DFT results

ThNa2F6 (space group P-31m), (11-20)-oriented surface, thickness t = 5.6 Å; hybrid DFT (HSE06); avg. NN distance rNN 2.207 Å; z_max − z_min of the slab's atomic positions 3.983 Å; minimum interatomic distance 2.169 Å
Cu2Ca3 (space group P4/mbm), Sc_Ca center (6-fold site), site fraction 1/18; r2SCAN+SOC (remark: doubtful: it includes the strain energy of another functional's geometry); energy of substitution 0.2 eV
Ag3Co4Ir (space group P3m1), (11-20)-oriented surface, thickness t = 5.3 Å; SevenNet-l3i5 (machine-learned potential); surface formation energy 1.7 J/m2
AlCoAg2F7 weberite, neutral V_F center (next to 1 Al), supercell size: 44 atoms; DFT (r2SCAN); M_tot per cell 13 μB; maximum local spin moment 2.717 μB
AlTa3 (space group Cmcm); PET-MAD-S 1.6 (machine-learned potential); formation energy per atom -0.2 eV per atom [measured: AlTa3 (phase not stated): formation enthalpy = -37.2 kJ/mol (298 K, Knudsen effusion mass spectrometry)]
TaTi8 (space group I4/mmm); DFT (PBEsol); formation energy per atom 0.1 eV per atom
Sn6Ru5Fe (space group C2/m); DFT (r2SCAN); DOS within ~0.4 eV of EF 0.609 states/eV per atom; spin polarization near EF -30.34 %; maximum local spin moment 2.898 μB
Sn4Au5 (space group I4/m), (001)-oriented surface, thickness t = 6.1 Å; DFT (PBEsol) (remark: doubtful: the k-mesh, or the interpolation on it, may be too coarse); DOS within ~0.2 eV of EF 0.335 states/eV per atom
In3AuSr2 (space group Cm), neutral V_Au center, supercell size: 24 atoms; r2SCAN+D3(BJ)-ATM; DOS within ~0.4 eV of EF 0.436 states/eV per atom
Sn2Ni3Sb2 (space group P1), neutral Sb_Sn center (6-fold site), supercell size: 35 atoms; DFT (r2SCAN); average outward movement of the atoms coordinating the defect site -0.013 Å; largest displacement of a host atom 0.028 Å
Rh3Mn2Ge (space group P-3m1); hybrid DFT (HSE06); DOS within ~0.4 eV of EF 0.176 states/eV per atom; spin polarization near EF 6.01 %; maximum local spin moment 4.176 μB
Ga2ZnCuLa (space group I-4m2); PET-MAD-S 1.6 (machine-learned potential); GH 38.96 GPa; VRH-averaged elastic modulus E 100.5 GPa; single-crystal elastic constant C11 141.7 GPa; single-crystal elastic constant C12 38.11 GPa; single-crystal elastic constant C13 58.73 GPa; single-crystal elastic constant C33 121.9 GPa
Zr4CN3 (space group P4/mmm), (110) surface, 11.5 Å film; hybrid DFT (HSE06); E_vac − EF 2.3 eV
RuWNbTi (space group Pmmm), neutral V_Ru center, supercell size: 32 atoms; hybrid DFT (HSE06); DOS within ~0.4 eV of EF 0.607 states/eV per atom
TaHf2Se6 (space group R-3), nanosheet, 3 layers thick; HSE06+D3(BJ); E_vac − EF 4.9 eV
CuGe2P3 (space group Imm2), (100)-oriented surface, thickness t = 7.6 Å; rev-vdW-DF2; E_vac − EF 5.2 eV
BaSr3Po4 (space group Pm-3m); DFT (r2SCAN); K0 30 GPa
ordered Mg0.5Cd0.5Te0.25Se0.75 (space group C2); DFT (PBEsol); CBM effective mass 0.13 m0
Rh5RuY6 (space group Cmmm); SG4; DOS within ~0.4 eV of EF 0.421 states/eV per atom
Rb4FrH5 (space group Immm); DFT (PBEsol) (remark: doubtful); directionally averaged hole effective mass (harmonic mean) 0.724 m0
AuBi (space group P63/mmc); DFT (PBEsol); V/N 25 Å^3/atom
ordered Ta1.75Nb0.25C (space group P3m1), neutral Nb_i center, supercell size: 48 atoms; DFT (PBEsol); computed HOMO-LUMO energy gap ΔEHL 0.000 eV
Ag2Au9Mn (space group P4/mmm), neutral H_i center, supercell size: 24 atoms; DFT (PBEsol) (remark: not the ground state); largest displacement of a host atom 0.068 Å
Pt4Ni3Co (space group I4/mmm); PBEsol+DMFT; computed E_gap 0.0 eV